Calculated properties

With r2SCAN+rVV10, we obtain for NiSeS [P3m1] a volume per atom of 16.7 Å3/atom.